DFT results

According to LDA on r2SCAN+rVV10 geometries, a vacant O site at the 180° domain wall lying in the (010) plane of the polar o-phase (Pca2₁) of HfO<sub>2</sub> (with the tetragonal pattern kept and the polar layers in register, at -2% biaxial strain across the polar axis, charge +2, defect at (0.25, 0.75, 0.25) of the non-polar parent's cell, 3-fold O site, one defect per 52 Å² of wall, wall moving with oxygen staying in its cation tetrahedron) (remark: not checked against measurements; may be far too low, as this method favours a form midway through the step) has a clean-wall barrier for an equal wall area of 0.064 eV. At the LDA on r2SCAN+rVV10 geometries level, Al in place of Zr paired with a vacancy of O at the 180° domain wall on (010) in polar orthorhombic (Pca21) ZrO2 (with the tetragonal pattern reversed and the polar layers in register, which is locally Pbca, charge +1, defect at (0, 0, 0) and (-0.25, -0.25, -0.25) of the non-polar parent's cell, 3-fold O site, one defect per 54 Å² of wall, wall moving with oxygen crossing the cation plane) (remark: not checked against measurements) shows a clean-wall barrier for an equal wall area of 0.690 eV.